According to r²SCAN+U, MgV3O8 [P2_1/c] (remark: the magnetic order is undecided) has a max. atomic moment of 0.70 μ_B, a saturation magnetisation μ_0M_s of 0.08 T and an energy gain of the FM state over the most stable alternative spin configuration of 0.0 meV per magnetic atom.